{"compound": "monoclinic Ir2Sb2SeS", "space_group": "No. 4", "method": "HSE", "mean distance from Se to its 4 nearest neighbours [Å]": 2.536, "mean distance from S to its 4 nearest neighbours [Å]": 2.491}
{"compound": "monoclinic Li2CdSiTeSe3", "space_group": "No. 8", "method": "HSE", "mean distance from Se to its 4 nearest neighbours [Å]": 2.515, "mean distance from Te to its 4 nearest neighbours [Å]": 2.688}
{"compound": "monoclinic Mg6SeS5", "space_group": "No. 6", "method": "HSE", "mean distance from Se to its 4 nearest neighbours [Å]": 2.541, "mean distance from S to its 4 nearest neighbours [Å]": 2.457}
{"compound": "Sc8Te7Se5", "space_group": "Pm", "method": "r²SCAN", "mean distance from Se to its 4 nearest neighbours [Å]": 2.869, "mean distance from Te to its 4 nearest neighbours [Å]": 2.958}
{"compound": "monoclinic Cd2Zn4SSe5", "space_group": "No. 8", "method": "HSE", "mean distance from Se to its 4 nearest neighbours [Å]": 2.521}
{"compound": "monoclinic Mg8Zn2S8TeSe", "space_group": "No. 8", "method": "GGA-PBEsol", "mean distance from Se to its 4 nearest neighbours [Å]": 2.485, "mean distance from Te to its 4 nearest neighbours [Å]": 2.622}
{"compound": "monoclinic Cd4ZnSe3STe", "space_group": "No. 5", "method": "r²SCAN", "mean distance from Se to its 4 nearest neighbours [Å]": 2.628}
{"compound": "triclinic Mg2CdHgTeSe3", "space_group": "No. 1", "method": "r²SCAN", "mean distance from Se to its 4 nearest neighbours [Å]": 2.634}